DFT results

At the DFT-PBE level, the (110) facet of cubic Be2 Cu1 Ni1 (space group Fm-3m) (ISPIN = 1) shows a work function of 5.0 eV.